{"compound": "Ta₃O₆N", "space_group": "#8", "system": "neutral point defect V_Ta", "method": "r2SCAN meta-GGA", "total magnetic moment change ΔM upon vacancy formation [μB]": 1}
{"compound": "Pb₂₄AlSn₈Te₃₂", "space_group": "#8", "system": "spin-paired calculation", "method": "r2SCAN+rVV10", "atomic volume [Å3/atom]": 33.7}
{"compound": "BiGaTeO₆", "space_group": "#163", "method": "r2SCAN+rVV10", "heat of formation [eV/atom]": -1.55}
{"compound": "Cs₂₄Pr₇LuSb₁₆O₄₈", "space_group": "#164", "method": "r2SCAN meta-GGA", "density ρ [g/cm3]": 5.28, "decomposition energy (negative if stable) [meV/atom]": 1}